At the DFT-PBE level, B2 AgCd shows a density of states within about 0.2 eV of the Fermi energy of 0.261 states/eV per atom, an avg. Fermi velocity v$_F$ of 14.45 10⁵ m/s, a directionally averaged bare plasma frequency of 8.985 eV and a (ρλ)_avg over directions of 9.282 10⁻¹⁶ Ω m².